- rhombohedral CaGeF6 in R-3, #148: r²SCAN shifted to the HSE06 gap energy at which direct absorption first reaches 1 per micrometre 9.38 eV, calculated E_onset − Eg 0.40 eV, energy at which direct absorption first reaches 10 per micrometre 9.72 eV, linear absorption coefficient (direct transitions, 589 nm) 0.00 per μm, ideal PCE at 0.5 μm absorber thickness (direct transitions only) 0.0 %
- monoclinic UAg3I2F6 in C2/m, #12: r²SCAN+U valence band effective density of states Nv at 300 K 7e+19 per cm³, splitting between the top valence band and the next same-spin band 0.11 eV, depth of the opposite-spin valence-band top below the VBM 0.00 eV
- trigonal Sn2Pd4Mg3 in P-3m1, #164: r²SCAN L* value 67, color coordinate a* 10, CIELAB b* -3, C* value in CIELAB color space 11
- LaIrPdGe2 in P4/nmm: r²SCAN L* value 72, color coordinate a* 9, CIELAB b* 8, C* value in CIELAB color space 12
- monoclinic In3AuCa in P21/m, #11: r²SCAN DOS at the Fermi level 0.33 per eV per atom
- Ba2AuIn3Al4 in P-4m2: r²SCAN spectral width of the indefinite-permittivity range 0.00 eV, average interband dielectric loss factor ε″ over the 800–2500 nm band 26
- hexagonal Mn3Ti3SiAs2 in P-62m, #189: r²SCAN nearest-neighbour Mn–Si distance 2.41 Å, nearest-neighbour Mn–As distance 2.50 Å, nearest-neighbour Ti–As distance 2.67 Å
- orthorhombic AlHo2Si2 in Immm, #71: r²SCAN imaginary part of the interband dielectric function at 0.5 eV 23, imaginary part of the interband dielectric function at 0.75 eV 18, imaginary part of the interband dielectric function at 1 eV 16, imaginary part of the interband dielectric function at 1.25 eV 17, imaginary part of the interband dielectric function at 1.5 eV 22, imaginary part of the interband dielectric function at 2 eV 19
- trigonal YNaGeCl6 in P-31c, #163: r²SCAN+rVV10 energy offset between the first and second valence bands 0.00 eV
- monoclinic RhY2Na3O6 in C2/m, #12: r²SCAN shifted to the HSE06 gap refractive index in the long-wavelength limit 1.95, optical dielectric constant 3.79, refractive index at a wavelength of 589 nm 1.99, birefringence Δn at long wavelengths 0.128, birefringence at 589 nm 0.145, Vd 26
- SrIrPdGa2 in I-4m2: r²SCAN volume-normalised absorption cross-section of a small spherical particle in water over 400–700 nm 22 μm²/μm³, volume-normalised absorption cross-section of a small spherical particle in water over 700–1350 nm 6.8 μm²/μm³
- monoclinic Al2GaCu3Se6 in C2, #5: HSE06 calculated band-gap energy 1.9 eV